Computed values

Task: estimate the r2SCAN on HSE06 geometries result for a substitutional P impurity at the O site in α-alumina (No. 167) (charge 0, spin 1/2, about C2 symmetry, nucleus: O with 4 Al at 1.86 to 2.03 Å, 2.73 Å from the atom with the most spin, mean of 2 alike) (remark: in a test radical the isotropic part was over 25% off the all-electron value).
Answer: isotropic ¹⁷O HFCC -10.3 MHz and anisotropic ¹⁷O hyperfine coupling constant b (A∥ = a + 2b) -4.30 MHz